Computed values

1. AgRhMo2O8 (space group P-3m1): r2SCAN meta-GGA mean net atomic charge of Ag from Bader analysis 0.77 e, mean net atomic charge of Rh from Bader analysis 1.64 e, mean net atomic charge of Mo from Bader analysis 2.72 e, mean net atomic charge of O from Bader analysis -0.98 e
2. BaHoCuTe3 (space group Cmcm): r2SCAN+rVV10 mean net atomic charge of Ba from Bader analysis 1.41 e, mean net atomic charge of Ho from Bader analysis 1.77 e, mean net atomic charge of Cu from Bader analysis 0.16 e, mean net atomic charge of Te from Bader analysis -1.11 e
3. orthorhombic Mg<sub>2</sub>Pd<sub>3</sub>Zn<sub>2</sub> intermetallic (space group Cmmm): r2SCAN meta-GGA mean net atomic charge of Mg from Bader analysis 1.58 e, mean net atomic charge of Pd from Bader analysis -1.22 e, mean net atomic charge of Zn from Bader analysis 0.25 e
4. tetragonal AgFeOSe (space group P4/nmm): r2SCAN meta-GGA mean net atomic charge of Ag from Bader analysis 0.40 e, mean net atomic charge of Fe from Bader analysis 1.55 e, mean net atomic charge of O from Bader analysis -1.27 e, mean net atomic charge of Se from Bader analysis -0.68 e